DFT results

Calculations on the (110) surface of TaRh4Al5 (P4/mmm) (8.3 Å film) with MACE-MPA-0 (machine-learned potential) yield a surface formation energy of 1.9 J/m².
Calculations on a neutral Cd-on-Zn antisite in Cd3ZnSe2Te2 (Pmm2) (32-atom cell, from the pure elements) with DFT (PBEsol) yield an energy of formation of 0.0 eV.
Calculations on the theta-Al2O3 (001) surface (C2/m, #12) (10.9 Å thick film) with r2SCAN meta-GGA yield an E_vac − E_VBM of 6.8 eV.
Calculations on the YS2 (001) surface (P21/c, #14) (11.6 Å thick film) with HSE06 hybrid DFT yield an E_vac − E_VBM of 5.9 eV.
With DFT (PBEsol), we obtain for MgPdAuZn (F-43m, #216) an elastic stiffness c44 of 69.25 GPa and a Poisson's ratio (Voigt–Reuss–Hill average) of 0.414.
With r2SCAN meta-GGA, we obtain for Zn on the B site (next to 3 N) in B5N4As (Imm2) (1 in 25) (remark: doubtful: the cell isn't fully relaxed) a ΔE_sub of 2.2 eV.
With HSE06 hybrid DFT, we obtain for N incorporated on the S sublattice (N_{S}) (site 3 of 7) in a sheet of ordered WS1.4Se0.6 (1-in-14 replacement) (remark: doubtful) a total magnetic moment per cell of 0.000 Bohr magnetons and a largest atomic spin magnetic moment of 0.000 Bohr magnetons.
With HSE06+D3(BJ), we obtain for a sheet of BiSbSeTe2 (Cm) (1 layer) (remark: doubtful: it includes the strain energy of another functional's geometry) a heat of formation of -0.1 eV per atom.
Calculations on the BaPd2Al5 (100) surface (Immm, #71) (10.4 Å thick film) with BEEF-vdW yield a theoretical VBM–CBM gap of 0.0 eV.
With HSE06 hybrid DFT, we obtain for a thin (10-10)-oriented layer of CrIr5 (thickness ≈ 12 Å, indexed as {11-20} in the underlying hexagonal cell) an electron work function of 4.9 eV.
Calculations on Al incorporated on the In sublattice (Al_{In}) (12-fold site) in LaAuIn5 (P4/mmm, #123) (1-in-20 replacement) with SG4 yield an electronic DOS in a window of about ±0.4 eV centered on the Fermi energy of 0.452 states/eV per atom.
Calculations on the Rh8Co (001) surface (I4/mmm, #139) (7.5 Å thick film) with HSE06 hybrid DFT (remark: not the ground state) yield a theoretical VBM–CBM gap of 0.0 eV.
With r2SCAN meta-GGA, we obtain for the Fe2HfSi2 (010) surface (Pbcm, #57) (10.4 Å thick film) (remark: doubtful) a magnetic moment per atom of 0.1 μ_B/atom.
With WC, we obtain for the (110) surface of Zr2ZnIn (Pmmm) (5.0 Å film) a surface formation energy of 1.7 J/m².
With WC, we obtain for the (11-20) surface of KRhSe2 (R3m) (3.8 Å film) (remark: doubtful: it includes the strain energy of another functional's geometry) a surface formation energy of 0.6 J/m².
With DFT (PBEsol), we obtain for a neutral Al interstitial (Al_{i}) in Al3N2As (P3m1, #156) (48-atom simulation cell) an electronic DOS in a window of about ±0.4 eV centered on the Fermi energy of 0.139 states/eV per atom.
With DFT (PBEsol), we obtain for a thin (11-20)-oriented layer of BaCdOS (slab thickness of about 8 Å, indexed in the ordered cell, Ba atoms nearest the surface replaced with Ca) an average distance from each atom to its closest neighbor of 2.237 Å, a separation of the outermost nuclei along the surface normal of 6.252 Å and a dNN between a substituted site and the rest of the film of 2.121 Å.
Experimentally, bulk TiO2 (anatase, I41/amd) has a smallest direct gap of 3.5 eV. With DFT (PBEsol), we obtain for the TiO2 (001) surface (Pnma, #62) (18.1 Å thick film) a theoretical smallest direct gap of 2.813 eV.
Calculations on Ba substituting for Sr (site 1 of 3) in Sr7Au3 (P63mc) (7.14% Ba) with r2SCAN meta-GGA yield a unit-cell parameter a of 11.14 Å, a cell parameter along the c axis of 7.269 Å, an average distance from the dopant site to its 3 nearest neighbors of 3.241 Å and a relative change in volume per atom of 1.415 %.
Calculations on the Li2UN2 (11-20) surface (P-3m1, #164) (3.4 Å thick film) with DFT (PBEsol) yield an electron work function of 2.6 eV.
Calculations on Ge3Bi2Te6 (Cm, #8) with DFT-LDA yield an electronic DOS in a window of about ±0.4 eV centered on the Fermi energy of 0.266 states/eV per atom.
With HSE06 hybrid DFT, we obtain for a neutral Co vacancy in WMoIr3Co3 (P-6m2) (24-atom cell, from the pure elements) (remark: doubtful: it includes the strain energy of another functional's geometry) an energy of formation of 1.6 eV.
Calculations on ErPt (Pnma) with r2SCAN meta-GGA yield a cell volume per atom of 22 A^3/atom.
With DFT (PBEsol), we obtain for a neutral As vacancy in B2PAs (Cm) (under +1.2% of biaxial strain in the (10-10) plane ({211} on the underlying cubic axes), 36-atom cell) an average outward breathing displacement of the defect's nearest neighbours of 0.085 Å and a largest host-atom relaxation distance of 0.194 Å.